{"compound": "MgMoF6", "space_group": "P63/mmc", "method": "DFT-PBEsol", "formation energy [eV/atom]": -2.26}